Simulation summary

crystal	functional	calculated minimum direct band gap [eV]	calculated Eg (with SOC) [eV]
vacancy-ordered double perovskite Cl₆HfRb₂	HSE06	5.42	5.32